We ran SOGGA on Ba2Au in No. 164 (remark: without LO-TO splitting) and found that its highest phonon wavenumber at q = 0 (without LO–TO splitting) is 91 cm-1.

We ran PBEsol on La3AlO in Pm-3m (+2.25% shear strain between [110] and [001]) and found that its DOS within ~0.2 eV of E_F is 0.604 states/eV per atom, its isotropically averaged Drude plasma energy is 4.161 eV, its ρ_0λ averaged over transport directions is 15.93 10⁻¹⁶ Ω m², its strain energy is 1.488 meV per atom and its τ is 0.836 GPa.

When SrCaPt2Ga2 in No. 164 is calculated with r²SCAN, the DOS within ~0.2 eV of E_F is 0.553 states/eV per atom, the isotropically averaged Drude plasma energy is 5.517 eV, the free-carrier plasma energy in the ab plane is 6.415 eV, the Drude plasma energy ħω_p along the c axis is 3.002 eV, the ρ_0λ averaged over transport directions is 12.48 10⁻¹⁶ Ω m² and the (ρλ)_ab is 9.610 10⁻¹⁶ Ω m².

When TaVPt2Al2 in No. 115 is calculated with MACE-MPA-0 (machine-learned potential) (remark: without LO-TO splitting), the highest phonon wavenumber at q = 0 (without LO–TO splitting) is 271 cm-1.

We ran r²SCAN on AgCaSbO4 in I-4 (remark: without LO-TO splitting) and found that its highest phonon wavenumber at q = 0 (without LO–TO splitting) is 736 cm-1.

We ran AM05 on Y3AlC in No. 221 (remark: doubtful: differences from other cells or methods may come from unequal k-meshes, smearings or other settings) and found that its wavenumber of the lowest-lying optical phonon at the Brillouin zone centre (negative if imaginary) is 103.6 cm-1.

We ran r²SCAN on LaAu2ZnAl2 in No. 164 and found that its bulk resistivity × MFP, c direction is 20.31 10⁻¹⁶ Ω m².

When Ca2AlN4 in No. 139 is calculated with HSE06 (remark: doubtful: it includes the strain energy of another functional's geometry), the E_f is 0.32 eV atom⁻¹.